First-principles data

## L21 Rh₂CuSn, (1 1 0) surface, terminated by Rh₂CuSn over Rh₂CuSn
DFT (r2SCAN) results
surface energy γ: 1.72 J/m²

## barium indium niobate in No. 225, (1 0 0) surface, terminated by InNbO₄ over O, from the bulk band edges
DFT (r2SCAN) results
valence band maximum below the vacuum level: 6.22 eV